- amorphous gallium zinc oxide with an atomic Ga:Zn ratio of 2:1, O atom (bonded to 3 Ga; 2.96 Å from the defect) at interstitial H (charge +1; as a hydroxyl; nearest metals Zn at 2.4 Å, Ga at 2.4 Å, Ga at 2.6 Å, Zn at 2.6 Å and Ga at 2.8 Å): HSE06 on r2SCAN geometries (remark: such values missed their lab check; a learned potential made the glass; includes a lasting rearrangement of the glass; the sign means little, as η is near 1) oxygen-17 quadrupolar coupling C_Q 5.67 MHz
- amorphous Ga-Zn oxide (Ga:Zn = 5:1), O atom (of a hydroxyl; neighbours Ga at 1.86 Å (which has 4 O), Ga at 1.89 Å (4 O); H at 1.001 Å; 1.0 Å from the defect) at an O vacancy holding two H (charge +2; as one H on metal and a hydroxyl; the missing O was bonded to 3 Ga; nearest metals Ga at 1.6 Å, Ga at 2.6 Å, Ga at 3.0 Å, Ga at 3.3 Å and Ga at 3.3 Å): DFT-r2SCAN (remark: such values missed their lab check; a learned potential made the glass) oxygen-17 quadrupolar coupling C_Q 5.28 MHz, electric-field-gradient (EFG) asymmetry η 0.54
- amorphous In-Ga-Zn oxide (In:Ga:Zn = 5:1:6), O atom (bonded to 2 In and 1 Zn; to 2 In and 2 Zn without the defect; 3.97 Å from the defect) at interstitial H (charge -1; as a hydroxyl; nearest metals Zn at 2.3 Å, In at 2.5 Å, Ga at 2.8 Å, In at 3.0 Å and Zn at 3.2 Å): LAK on r2SCAN geometries (remark: such values missed their lab check; a learned potential made the glass; it may ionize in a larger cell; metals trap two of the electrons, and in HSE06 such forms are almost never as stable as charge +1; includes a lasting rearrangement of the glass) oxygen-17 quadrupolar coupling C_Q 3.87 MHz
- amorphous indium zinc oxide with an atomic In:Zn ratio of 2:1, O atom (bonded to 4 Zn; 2.71 Å from the defect) at interstitial H (charge +1; as a hydroxyl; nearest metals Zn at 2.4 Å, Zn at 2.5 Å, Zn at 2.5 Å, In at 2.8 Å and Zn at 2.9 Å): LAK on r2SCAN geometries (remark: such values missed their lab check; a learned potential made the glass) oxygen-17 quadrupolar coupling C_Q 1.61 MHz
- amorphous indium zinc oxide with an atomic In:Zn ratio of 1:5, O atom (bonded to 1 In and 3 Zn at 1.91 to 2.22 Å) (the lower in coupling of 2 such), defect-free, quenched sample 4: r2SCAN with semicore states (remark: such values missed their lab check; a learned potential made the glass) oxygen-17 quadrupolar coupling C_Q 2.40 MHz
- amorphous mixed oxide of indium, gallium and zinc in the atomic proportions 2:1:1, O atom (bonded to 1 In, 1 Ga and 2 Zn; to 1 In, 1 Ga and 1 Zn without the defect; 3.44 Å from the defect) at interstitial H (charge -1; as a hydroxyl; nearest metals Ga at 2.4 Å, In at 2.5 Å, Ga at 2.7 Å, Zn at 2.7 Å and In at 2.7 Å): HSE06 on r2SCAN geometries (remark: such values missed their lab check; a learned potential made the glass; metals trap two of the electrons, and in HSE06 such forms are almost never as stable as charge +1; includes a lasting rearrangement of the glass) oxygen-17 quadrupolar coupling C_Q 3.49 MHz
- amorphous In-Zn oxide (In:Zn = 5:1), O atom (bonded to 3 In; 2.81 Å from the defect) at interstitial H (charge -1; as H on metal; nearest metals Zn at 1.7 Å, In at 2.0 Å, Zn at 2.5 Å, Zn at 3.2 Å and In at 3.3 Å): DFT-r2SCAN (remark: such values missed their lab check; a learned potential made the glass; usually not the lowest form at this charge) oxygen-17 quadrupolar coupling C_Q 4.62 MHz, electric-field-gradient (EFG) asymmetry η 0.66
- amorphous mixed oxide of indium, gallium and zinc in the atomic proportions 1:4:1, O atom (bonded to 3 Ga and 1 Zn at 1.87 to 2.12 Å), defect-free, quenched sample 5: r2SCAN with semicore states (remark: such values missed their lab check; a learned potential made the glass) oxygen-17 quadrupolar coupling C_Q -3.03 MHz
- amorphous indium zinc oxide with an atomic In:Zn ratio of 1:2, O atom (bonded to 1 In and 3 Zn; 3.18 Å from the defect) at an O vacancy (charge +2; the missing O was bonded to 2 In and 1 Zn; nearest metals In at 2.1 Å, Zn at 2.2 Å, In at 2.3 Å, Zn at 2.6 Å and Zn at 3.2 Å): HSE06 on r2SCAN geometries (remark: such values missed their lab check; a learned potential made the glass) oxygen-17 quadrupolar coupling C_Q 2.30 MHz
- amorphous indium gallium oxide with an atomic In:Ga ratio of 1:2, O atom (bonded to 1 In and 2 Ga at 1.89 to 2.20 Å), defect-free, quenched sample 3: LAK on r2SCAN geometries (remark: such values missed their lab check; a learned potential made the glass) oxygen-17 quadrupolar coupling C_Q 4.28 MHz
- amorphous mixed oxide of indium, gallium and zinc in the atomic proportions 3:1:1, O atom (of a hydroxyl; neighbours In at 2.27 Å (which has 5 O), In at 2.28 Å (5 O), In at 2.29 Å (6 O); H at 0.967 Å; 0.97 Å from the defect) at interstitial H (charge +1; as a hydroxyl; nearest metals In at 2.5 Å, Ga at 2.6 Å, In at 2.7 Å, In at 2.7 Å and In at 2.7 Å): LAK on r2SCAN geometries (remark: such values missed their lab check; a learned potential made the glass) oxygen-17 quadrupolar coupling C_Q -6.70 MHz, electric-field-gradient (EFG) asymmetry η 0.41
- amorphous mixed oxide of indium, gallium and zinc in the atomic proportions 10:1:1, O atom (neighbours Zn at 2.05 Å (which has 4 O), In at 2.21 Å (5 O), In at 2.22 Å (5 O), In at 2.27 Å (5 O); 1.64 Å from the defect) at an O vacancy (charge +2; the missing O was bonded to 2 In and 1 Zn; nearest metals Zn at 1.9 Å, In at 2.2 Å, In at 2.3 Å, In at 3.2 Å and In at 3.5 Å): LAK on r2SCAN geometries (remark: such values missed their lab check; a learned potential made the glass) oxygen-17 quadrupolar coupling C_Q -1.89 MHz, electric-field-gradient (EFG) asymmetry η 0.58